According to DFT (PBEsol), Ag2 Ge1 Mg1 S2 Se2 (Fmm2) (remark: without LO-TO splitting) has an ω_max(Γ) of 341 cm⁻¹.
According to PET-OMat-S (machine-learned potential), As1 Si1 Zr3 (Cmcm) (remark: without LO-TO splitting) has an ω_max(Γ) of 339 cm⁻¹.
At the SevenNet-l3i5+D3(BJ) (machine-learned potential) level, C4H9Cl2F3O3PSSb (P21/c) (remark: without LO-TO splitting) shows an ω_max(Γ) of 3065 cm⁻¹.
At the PET-OMat-S (machine-learned potential) level, Ga6 N1 P5 (P3m1) (remark: without LO-TO splitting) shows an ω_max(Γ) of 559 cm⁻¹.
At the GFN1-xTB (tight binding) level, SnSi7 (I-42m) (on the lattice of GeSi7) (remark: without LO-TO splitting) shows an ω_max(Γ) of 495 cm⁻¹.
At the SevenNet-0 (machine-learned potential) level, HfIrCu (Cmcm) (remark: without LO-TO splitting) shows an ω_max(Γ) of 196 cm⁻¹.
At the MACE-MPA-0 (machine-learned potential) level, MoCoFe2 (P4/mmm) (remark: without LO-TO splitting) shows an ω_max(Γ) of 201 cm⁻¹.
According to PET-OMat-S (machine-learned potential), the iron gallium germanide Fe4Ga3Ge (P4/mmm) (remark: without LO-TO splitting) has an ω_max(Γ) of 249 cm⁻¹.
At the PET-OMat-S (machine-learned potential) level, the iridium niobium vanadium oxide Ir2NbVO8 (Pmmm) (remark: without LO-TO splitting) shows an ω_max(Γ) of 734 cm⁻¹.
According to DFT (PBEsol), As1 Ga1 S4 (I-4) (remark: without LO-TO splitting) has an ω_max(Γ) of 400 cm⁻¹.
At the DFT (PBEsol) level, Ba1 F2 Li2 S2 Sr1 (P4mm) (remark: without LO-TO splitting) shows an ω_max(Γ) of 451 cm⁻¹.
According to DFT (PBEsol), GaAlPAs (Pmm2) (at 1.5 GPa) (remark: without LO-TO splitting) has an ω_max(Γ) of 433 cm⁻¹.
At the MACE-MPA-0 (machine-learned potential) level, Hf4IrNi3 (R-3m) (remark: without LO-TO splitting) shows an ω_max(Γ) of 139 cm⁻¹.
According to DFT (PBEsol), ZnHfO3 (R-3c) (remark: without LO-TO splitting) has an ω_max(Γ) of 752 cm⁻¹.
At the PET-OMAD-S (machine-learned potential) level, PbCd3SeTe3 (R3m) (remark: without LO-TO splitting) shows an ω_max(Γ) of 173 cm⁻¹.
According to rVV10, Nb4 S5 Se3 (P3m1) (remark: without LO-TO splitting) has an ω_max(Γ) of 355 cm⁻¹.